Relaxed structures from a DFT study of SiCl adsorbed on Si-terminated tetragonal WSi2(112) precovered with 12.1 O per nm²

They can include metastable forms and reference structures, such as a clean host or a free molecule. Learned potentials proposed many of the starting structures, and made any amorphous part.

A slab (ClO15Si61W24), relaxed in rev-vdW-DF2 with the first 48 atoms held:
101
Lattice="12.8777 0 0 -3.2607 9.6582 0 0 0 25" pbc="T T F"
Si 3.079 3.092 6
Si 9.518 3.092 6
Si -0.154 6.311 6
Si 6.285 6.311 6
Si 3.051 9.531 6
Si 9.49 9.531 6
Si 5.51 2.3 6.67
Si 11.949 2.3 6.67
Si 2.276 5.519 6.67
Si 8.715 5.519 6.67
Si -0.957 8.739 6.67
Si 5.482 8.739 6.67
W 1.479 1.485 7.322
W 7.918 1.485 7.322
W 4.685 4.705 7.322
W 11.124 4.705 7.322
W 1.451 7.924 7.322
W 7.89 7.924 7.322
Si 3.887 0.671 7.973
Si 10.326 0.671 7.973
Si 0.654 3.89 7.973
Si 7.093 3.89 7.973
Si 3.86 7.109 7.973
Si 10.299 7.109 7.973
Si 3.085 3.098 8.643
Si 9.524 3.098 8.643
Si -0.148 6.317 8.643
Si 6.29 6.317 8.643
Si 3.057 9.537 8.643
Si 9.496 9.537 8.643
W 5.493 2.283 9.294
W 11.932 2.283 9.294
W 2.26 5.503 9.294
W 8.699 5.503 9.294
W -0.973 8.722 9.294
W 5.465 8.722 9.294
Si 1.462 1.468 9.946
Si 7.901 1.468 9.946
Si 4.668 4.688 9.946
Si 11.107 4.688 9.946
Si 1.435 7.907 9.946
Si 7.874 7.907 9.946
Si 3.893 0.676 10.616
Si 10.332 0.676 10.616
Si 0.66 3.896 10.616
Si 7.099 3.896 10.616
Si 3.866 7.115 10.616
Si 10.304 7.115 10.616
W 9.514 3.107 11.193
W -0.159 6.3 11.184
W 3.06 9.522 11.187
W 3.078 3.105 11.261
W 6.291 6.328 11.256
W 9.496 9.52 11.259
Si 5.529 2.29 11.964
Si 11.841 2.257 12.006
Si 2.163 5.513 12.008
Si 8.762 5.487 11.968
Si -0.941 8.708 12.063
Si 5.363 8.699 12.163
Si 7.952 1.586 12.503
Si 4.736 4.671 12.548
Si 1.563 7.952 12.537
Si 1.61 1.409 12.559
Si 11.252 4.773 12.603
Si 7.795 8.159 12.595
W 4.013 0.652 13.142
W 10.154 0.784 13.212
W 0.65 3.769 13.23
W 7.096 3.938 13.152
W 3.848 6.986 13.21
W 10.452 7.106 13.315
Si 3.061 2.866 13.886
O 8.359 7.385 14.019
Si 2.476 5.295 14.545
O -0.374 7.036 14.501
O 5.873 0.687 14.598
Si 5.615 5.657 14.595
O 9.219 3.968 14.747
Si 6.676 2.143 14.768
O -0.054 2.722 14.755
Si -0.117 5.423 15.008
Si 0.303 8.585 15.008
Si 3.104 8.645 14.997
Si 11.76 1.481 15.074
Si 9.398 2.318 15.134
Si 5.938 9.042 15.09
Si 9.999 5.418 15.188
Si -2.373 8.865 15.159
Si 7.556 6.76 15.38
O 12.727 0.29 15.762
O 1.361 5.489 15.802
O 7.893 2.05 15.87
O 1.698 8.354 15.875
O 4.479 8.987 15.883
O -1.444 5.12 15.972
O -0.972 9.026 16.003
O 6.906 8.096 16.072
O 10.659 2.108 16.203
O 8.799 6.072 16.187
Cl 4.867 4.879 16.467

A slab (ClO15Si61W24), relaxed in rev-vdW-DF2 with the first 48 atoms held:
101
Lattice="12.8777 0 0 -3.2607 9.6582 0 0 0 25" pbc="T T F"
Si 3.079 3.092 6
Si 9.518 3.092 6
Si -0.154 6.311 6
Si 6.285 6.311 6
Si 3.051 9.531 6
Si 9.49 9.531 6
Si 5.51 2.3 6.67
Si 11.949 2.3 6.67
Si 2.276 5.519 6.67
Si 8.715 5.519 6.67
Si -0.957 8.739 6.67
Si 5.482 8.739 6.67
W 1.479 1.485 7.322
W 7.918 1.485 7.322
W 4.685 4.705 7.322
W 11.124 4.705 7.322
W 1.451 7.924 7.322
W 7.89 7.924 7.322
Si 3.887 0.671 7.973
Si 10.326 0.671 7.973
Si 0.654 3.89 7.973
Si 7.093 3.89 7.973
Si 3.86 7.109 7.973
Si 10.299 7.109 7.973
Si 3.085 3.098 8.643
Si 9.524 3.098 8.643
Si -0.148 6.317 8.643
Si 6.29 6.317 8.643
Si 3.057 9.537 8.643
Si 9.496 9.537 8.643
W 5.493 2.283 9.294
W 11.932 2.283 9.294
W 2.26 5.503 9.294
W 8.699 5.503 9.294
W -0.973 8.722 9.294
W 5.465 8.722 9.294
Si 1.462 1.468 9.946
Si 7.901 1.468 9.946
Si 4.668 4.688 9.946
Si 11.107 4.688 9.946
Si 1.435 7.907 9.946
Si 7.874 7.907 9.946
Si 3.893 0.676 10.616
Si 10.332 0.676 10.616
Si 0.66 3.896 10.616
Si 7.099 3.896 10.616
Si 3.866 7.115 10.616
Si 10.304 7.115 10.616
W 3.075 3.091 11.242
W 9.521 3.086 11.199
W -0.132 6.304 11.191
W 6.279 6.314 11.229
W 3.052 9.517 11.208
W 9.48 9.536 11.241
Si 5.487 2.315 12.012
Si 11.842 2.288 12.043
Si 2.196 5.473 12.041
Si 8.728 5.535 12.026
Si -0.939 8.72 11.952
Si 5.374 8.678 12.05
Si 7.998 1.52 12.533
Si 1.488 1.577 12.508
Si 7.959 7.938 12.507
Si 4.789 4.732 12.581
Si 11.235 4.785 12.551
Si 1.562 7.932 12.559
W 7.185 3.881 13.123
W 3.959 0.625 13.154
W 0.629 3.874 13.234
W 10.382 7.178 13.177
W 10.295 0.606 13.273
W 3.844 7.028 13.267
Si 1.524 0.095 14.362
O 5.856 0.662 14.518
O 9.066 3.847 14.52
Si 8.939 8.955 14.518
Si 3.659 2.577 14.606
O -0.592 7.104 14.6
Si 2.3 5.476 14.697
Si 6.894 5.7 14.704
Si 5.584 8.669 14.652
O 2.524 3.769 14.811
O 5.787 6.958 14.836
Si 6.379 2.277 14.898
Si 9.666 5.442 14.931
Si 11.583 1.865 14.96
O -0.031 2.852 14.977
Si -0.333 5.466 15.022
Si 0.25 8.544 15.05
Si 3.024 8.717 15.013
Si 9.163 2.235 15.096
O 4.941 2.837 15.616
O 8.21 5.958 15.677
O 11.076 5.17 15.815
O -1.014 9.303 15.835
O 7.705 2.079 15.893
O 1.102 5.667 15.885
O 1.642 8.396 15.923
O 4.452 8.976 15.857
O 10.475 2.251 16.145
Cl 8.69 8.897 16.631

A slab (ClO15Si61W24), relaxed in rev-vdW-DF2 with the first 48 atoms held:
101
Lattice="12.8777 0 0 -3.2607 9.6582 0 0 0 25" pbc="T T F"
Si 3.079 3.092 6
Si 9.518 3.092 6
Si -0.154 6.311 6
Si 6.285 6.311 6
Si 3.051 9.531 6
Si 9.49 9.531 6
Si 5.51 2.3 6.67
Si 11.949 2.3 6.67
Si 2.276 5.519 6.67
Si 8.715 5.519 6.67
Si -0.957 8.739 6.67
Si 5.482 8.739 6.67
W 1.479 1.485 7.322
W 7.918 1.485 7.322
W 4.685 4.705 7.322
W 11.124 4.705 7.322
W 1.451 7.924 7.322
W 7.89 7.924 7.322
Si 3.887 0.671 7.973
Si 10.326 0.671 7.973
Si 0.654 3.89 7.973
Si 7.093 3.89 7.973
Si 3.86 7.109 7.973
Si 10.299 7.109 7.973
Si 3.085 3.098 8.643
Si 9.524 3.098 8.643
Si -0.148 6.317 8.643
Si 6.29 6.317 8.643
Si 3.057 9.537 8.643
Si 9.496 9.537 8.643
W 5.493 2.283 9.294
W 11.932 2.283 9.294
W 2.26 5.503 9.294
W 8.699 5.503 9.294
W -0.973 8.722 9.294
W 5.465 8.722 9.294
Si 1.462 1.468 9.946
Si 7.901 1.468 9.946
Si 4.668 4.688 9.946
Si 11.107 4.688 9.946
Si 1.435 7.907 9.946
Si 7.874 7.907 9.946
Si 3.893 0.676 10.616
Si 10.332 0.676 10.616
Si 0.66 3.896 10.616
Si 7.099 3.896 10.616
Si 3.866 7.115 10.616
Si 10.304 7.115 10.616
W 9.531 3.079 11.181
W -0.159 6.305 11.203
W 6.279 6.322 11.206
W 3.076 9.518 11.188
W 9.486 9.541 11.225
W 3.085 3.123 11.322
Si 5.574 2.291 11.977
Si 11.845 2.258 12.032
Si 8.68 5.577 11.991
Si 5.406 8.693 12.028
Si -0.961 8.767 12.016
Si 2.172 5.526 12.067
Si 11.174 4.752 12.549
Si 1.576 7.973 12.548
Si 1.563 1.513 12.611
Si 8.033 1.493 12.551
Si 7.991 7.958 12.588
Si 4.831 4.702 12.669
W 3.988 0.686 13.115
W 7.237 3.861 13.067
W 10.361 7.12 13.13
W 3.859 7.082 13.233
W 10.312 0.588 13.257
W 0.57 3.86 13.262
Si 3.564 2.936 14.078
O 9.044 3.885 14.449
O 5.792 0.734 14.623
Si 11.977 2.233 14.633
O -0.669 7.101 14.552
O 5.701 6.992 14.72
Si 5.511 8.679 14.692
Si -2.788 8.977 14.69
O 12.19 0.524 14.842
O 2.149 3.585 14.867
Si 6.566 5.524 14.899
Si 9.443 5.519 14.913
Si -0.022 8.697 14.921
Si 6.622 2.211 14.964
Si 9.434 2.286 14.99
Si 1.818 5.224 15.049
O 3.114 6.155 15.002
Si 2.856 8.743 14.996
Si -0.612 5.489 15.119
O 8.003 5.912 15.694
O -1.471 9.27 15.655
O 8.035 1.971 15.848
O 10.853 2.55 15.848
Si 5.136 3.849 15.797
O 1.394 8.404 15.795
O 10.799 5.33 15.889
O 4.293 8.903 15.856
O 0.674 5.5 16.209
Cl 4.062 3.81 17.608

A slab (ClO15Si61W24), relaxed in rev-vdW-DF2 with the first 48 atoms held:
101
Lattice="12.8777 0 0 -3.2607 9.6582 0 0 0 25" pbc="T T F"
Si 3.079 3.092 6
Si 9.518 3.092 6
Si -0.154 6.311 6
Si 6.285 6.311 6
Si 3.051 9.531 6
Si 9.49 9.531 6
Si 5.51 2.3 6.67
Si 11.949 2.3 6.67
Si 2.276 5.519 6.67
Si 8.715 5.519 6.67
Si -0.957 8.739 6.67
Si 5.482 8.739 6.67
W 1.479 1.485 7.322
W 7.918 1.485 7.322
W 4.685 4.705 7.322
W 11.124 4.705 7.322
W 1.451 7.924 7.322
W 7.89 7.924 7.322
Si 3.887 0.671 7.973
Si 10.326 0.671 7.973
Si 0.654 3.89 7.973
Si 7.093 3.89 7.973
Si 3.86 7.109 7.973
Si 10.299 7.109 7.973
Si 3.085 3.098 8.643
Si 9.524 3.098 8.643
Si -0.148 6.317 8.643
Si 6.29 6.317 8.643
Si 3.057 9.537 8.643
Si 9.496 9.537 8.643
W 5.493 2.283 9.294
W 11.932 2.283 9.294
W 2.26 5.503 9.294
W 8.699 5.503 9.294
W -0.973 8.722 9.294
W 5.465 8.722 9.294
Si 1.462 1.468 9.946
Si 7.901 1.468 9.946
Si 4.668 4.688 9.946
Si 11.107 4.688 9.946
Si 1.435 7.907 9.946
Si 7.874 7.907 9.946
Si 3.893 0.676 10.616
Si 10.332 0.676 10.616
Si 0.66 3.896 10.616
Si 7.099 3.896 10.616
Si 3.866 7.115 10.616
Si 10.304 7.115 10.616
W 9.515 3.088 11.186
W -0.165 6.332 11.204
W 3.043 9.516 11.183
W 3.093 3.084 11.253
W 6.294 6.311 11.282
W 9.492 9.53 11.257
Si 8.766 5.505 11.939
Si 5.523 2.273 12.043
Si 2.167 5.458 12.023
Si -0.939 8.741 11.98
Si 5.348 8.742 11.996
Si 11.849 2.246 12.061
Si 8 1.543 12.525
Si 11.193 4.801 12.535
Si 1.543 1.638 12.615
Si 4.808 4.621 12.595
Si 7.947 7.929 12.562
Si 1.566 7.968 12.572
W 10.283 0.601 13.189
W 0.519 3.904 13.167
W 7.23 3.882 13.177
W 3.841 6.98 13.238
W 3.989 0.642 13.252
W 10.331 7.261 13.257
Si 6.267 6.417 13.833
O 6.063 0.586 14.502
O 9.131 3.844 14.539
Si -1.727 9.601 14.468
Si 12.134 2.167 14.616
Si 5.657 8.649 14.556
O 7.042 5.295 14.722
O -0.432 6.996 14.652
Si 8.686 8.998 14.681
Si 9.8 5.365 14.796
O 3.091 5.928 14.756
Si 6.71 2.133 15.01
Si 9.541 2.189 15.019
Si 3.087 8.642 15.001
Si 3.987 2.361 15.127
Si 2.054 4.658 15.067
Si -0.321 5.34 15.114
Si 0.35 8.445 15.089
O 0.17 0.749 15.225
O 10.982 2.404 15.845
O 2.994 3.464 15.765
O 11.052 5.168 15.848
O 4.548 8.779 15.818
O 8.116 1.935 15.88
O 1.754 8.284 15.941
O -0.929 9.163 15.888
O 5.398 2.548 15.959
O 0.934 5.222 16.198
Cl 8.081 8.265 16.563

A slab (O15Si60W24), relaxed in rev-vdW-DF2 with the first 48 atoms held:
99
Lattice="12.8777 0 0 -3.2607 9.6582 0 0 0 25" pbc="T T F"
Si 3.079 3.092 6
Si 9.518 3.092 6
Si -0.154 6.311 6
Si 6.285 6.311 6
Si 3.051 9.531 6
Si 9.49 9.531 6
Si 5.51 2.3 6.67
Si 11.949 2.3 6.67
Si 2.276 5.519 6.67
Si 8.715 5.519 6.67
Si -0.957 8.739 6.67
Si 5.482 8.739 6.67
W 1.479 1.485 7.322
W 7.918 1.485 7.322
W 4.685 4.705 7.322
W 11.124 4.705 7.322
W 1.451 7.924 7.322
W 7.89 7.924 7.322
Si 3.887 0.671 7.973
Si 10.326 0.671 7.973
Si 0.654 3.89 7.973
Si 7.093 3.89 7.973
Si 3.86 7.109 7.973
Si 10.299 7.109 7.973
Si 3.085 3.098 8.643
Si 9.524 3.098 8.643
Si -0.148 6.317 8.643
Si 6.29 6.317 8.643
Si 3.057 9.537 8.643
Si 9.496 9.537 8.643
W 5.493 2.283 9.294
W 11.932 2.283 9.294
W 2.26 5.503 9.294
W 8.699 5.503 9.294
W -0.973 8.722 9.294
W 5.465 8.722 9.294
Si 1.462 1.468 9.946
Si 7.901 1.468 9.946
Si 4.668 4.688 9.946
Si 11.107 4.688 9.946
Si 1.435 7.907 9.946
Si 7.874 7.907 9.946
Si 3.893 0.676 10.616
Si 10.332 0.676 10.616
Si 0.66 3.896 10.616
Si 7.099 3.896 10.616
Si 3.866 7.115 10.616
Si 10.304 7.115 10.616
W 3.071 3.107 11.228
W 9.511 3.103 11.19
W -0.133 6.304 11.188
W 6.291 6.315 11.218
W 3.054 9.518 11.185
W 9.513 9.566 11.274
Si 11.804 2.271 12.036
Si 5.5 2.352 12.016
Si 8.706 5.585 12.047
Si -0.925 8.733 12.013
Si 2.17 5.444 12.092
Si 5.38 8.646 12.052
Si 1.682 1.429 12.504
Si 7.973 1.52 12.534
Si 1.581 7.93 12.55
Si 4.823 4.734 12.586
Si 11.248 4.75 12.56
Si 8.027 8.009 12.654
W 4.042 0.653 13.132
W 7.211 3.887 13.132
W 10.188 0.628 13.18
W 10.423 7.124 13.163
W 0.579 3.763 13.276
W 3.838 6.996 13.253
O 5.948 0.64 14.473
O -0.549 7.134 14.513
O 9.196 3.84 14.582
Si 2.423 5.393 14.7
Si 6.955 5.728 14.714
Si 5.603 8.677 14.685
Si 3.788 2.469 14.782
O 0.076 2.606 14.756
O 5.817 6.96 14.838
Si 11.808 1.373 14.945
Si 6.534 2.222 14.944
Si -2.747 9.007 14.887
O 2.778 3.756 14.989
Si 9.735 5.439 14.96
Si -0.313 5.523 14.982
Si 0.09 8.701 14.964
Si 2.954 8.676 15.006
Si 9.381 2.189 15.073
O 5.117 2.716 15.738
O 8.274 5.997 15.685
O 1.154 5.619 15.789
O 4.397 8.895 15.849
O -1.316 9.213 15.751
O 7.898 2.018 15.873
O -1.725 5.225 15.857
O 1.497 8.466 15.854
O 10.72 2.027 16.087
